Computed values

Compound, Space group, Case, Theory, Remark, Result
rhombohedral Al2 Cu2 Pt1, R3m, -, PET-OMat-S (machine-learned potential), -, bulk modulus K 126 GPa
Hf3NbTi2C6, C2/m, "+1% biaxial strain in the (001) plane, other dimensions held", DFT-PBE, -, DOS near EF (about ±0.4 eV) 0.207 states/eV per atom; E_strained − E_unstrained 4.273 meV/atom; average in-plane stress (tensile positive) 5.936 GPa
tetragonal Ga1 O6 Sr2 V1, P4/mmm, -, DFT-PBE, -, DOS near EF (about ±0.2 eV) 0.094 states/eV per atom
tetragonal Hf1 O5 W1, I4mm, at 12 GPa, HSE06@PBE, -, calculated band gap 3.60 eV
tetragonal Ag1 Cu1 In4, I422, -, vdW-DF-C09, -, heat of formation 0.02 eV/atom
monoclinic As1 Nb1 P1, Cm, -, SevenNet-0 (machine-learned potential), -, cell volume per atom 17.6 Å3/atom
tetragonal Pb1 Te2 Zn1, I4/mcm, -, PET-OMAD-S (machine-learned potential), doubtful, lowest optical phonon frequency at Γ (imaginary shown as negative) -95.62 cm^-1
trigonal Ag1 Cu1 Ru1, P3m1, -, PET-OMat-S (machine-learned potential), -, cell volume per atom 14.5 Å3/atom
monoclinic ordered Sn0.125Si0.875, P2_1/m, +0.8% uniaxial strain along [001], MACE-MPA-0 (machine-learned potential), -, cell volume per atom 22.1 Å3/atom
tetragonal F4 Fe1 In2, I4/mmm, -, DFT (r2SCAN), -, theoretical density 5.130 g cm⁻³; mean nearest-neighbour (NN) spacing 2.277 Å; a-axis length 4.048 Å; cell parameter along the c axis 14.28 Å; mean Fe-site bond distance (CN = 6) 2.047 Å
RuFe3Si4, R3, -1% biaxial strain in the (0001) plane, hybrid DFT (HSE06), "doubtful: the k-points may have missed a band edge, or a crossing of bands", calculated band gap 1.17 eV
orthorhombic Ca1 Cd1 O8 S2, Amm2, -1.2% uniaxial strain along [100], DFT-PBEsol, -, E_strained − E_unstrained 1.026 meV/atom; applied uniaxial stress (σ > 0 for tension) -1.910 GPa
rhombohedral Al5 Ta1, R-3c, -, PET-OMat-S (machine-learned potential), -, cell volume per atom 16.4 Å3/atom
alpha-BeCl2, Ibam, -1% biaxial strain in the (100) plane, DFT (LDA), -, directionally averaged hole effective mass (harmonic mean) 2.987 m₀
orthorhombic Pt1 Sn4, Ccce, -3% uniaxial strain along [001], DFT (r2SCAN), -, DOS near EF (about ±0.2 eV) 0.339 states/eV per atom
trigonal ordered GaTe0.5Se0.5, P3m1, -, r²SCAN+D3(BJ), -, directionally averaged hole effective mass (harmonic mean) 0.190 m₀
tetragonal Ni1 Pd3 Pt1 Si5, P4mm, -, DFT-PBEsol, doubtful: it includes the strain energy of another functional's geometry, heat of formation -0.33 eV/atom
hexagonal Br2 Hf1 K1 P1, P-6m2, -, DFT (r2SCAN), -, bulk modulus K 42 GPa
tetragonal zinc tantalate (ZnTa2O6), P4_2/mnm, -, DFT-PBE, -, heat of formation -2.54 eV/atom
tetragonal Co3 Fe2 Pt3, P4mm, "+2.4% biaxial strain in the (001) plane, other dimensions held", DFT-PBEsol, -, mean nearest-neighbour (NN) spacing 2.548 Å; shortest Pt–X distance (X in the first shell) 2.579 Å; longest Pt–X distance (X = first-shell neighbor) 2.821 Å
trigonal Pt1 S4 Sn1, P-3m1, -, r²SCAN+rVV10, -, CBM effective mass 0.45 m₀
GaAlAsSb, R3m, -, PBE+D3(BJ), without LO-TO splitting, highest phonon wavenumber at q = 0 (without LO–TO splitting) 326 cm^-1
orthorhombic Cd3 Mn1 Te4, Pmm2, +1.5% biaxial strain in the (001) plane, DFT (r2SCAN), -, longest Te–X distance (X = first-shell neighbor) 2.852 Å; lattice strain Δd/d0 of the (001) planes -2.076 %
HfV2O6, C222, -2% biaxial strain in the (100) plane, vdW-DF-C09, -, DOS near EF (about ±0.2 eV) 0.261 states/eV per atom; spin polarization near the Fermi level 94.13 %; maximum spin magnetic moment on a single atom 0.916 μB
Al3NPAs, P3m1, -2.4% biaxial strain in the (0001) plane, CHGNet 0.3.0+D3(BJ) (machine-learned potential), doubtful: it relaxed to a cell whose proportions differ from the given one's by over 8%, cell volume per atom 16.4 Å3/atom
hexagonal C2 Nb4 Pb1 Zn1, P-6m2, -, MACE-MPA-0 (machine-learned potential), -, bulk modulus K 138 GPa
CsCl-type ZrPd, -, -, optB88-vdW, -, DOS near EF (about ±0.2 eV) 1.219 states/eV per atom; Fermi velocity averaged over the Fermi surface 4.720 10⁵ m/s
triclinic C1 Si7 Sn2, P1, -1.2% biaxial strain in the (001) plane, DFT-PBEsol, doubtful: it relaxed to a cell whose proportions differ from the given one's by over 8%, E_strained − E_unstrained 3.050 meV/atom; average in-plane stress (tensile positive) -2.027 GPa
SrPbRu2O6, Pmn21, -, hybrid DFT (HSE06), -, maximum spin magnetic moment on a single atom 1.172 μB
orthorhombic Na4 O8 S1 Se1, F222, -, r²SCAN+D3(BJ), -, CBM effective mass 0.64 m₀
rhombohedral C1 N1 Nb2, R-3m, "+3.6% biaxial strain in the (0001) plane, other dimensions held", DFT-PBE, -, DOS near EF (about ±0.2 eV) 0.478 states/eV per atom
tetragonal Pt1 Te1, P4_2/mmc, -, WC, -, DOS near EF (about ±0.2 eV) 0.148 states/eV per atom; Fermi velocity averaged over the Fermi surface 3.609 10⁵ m/s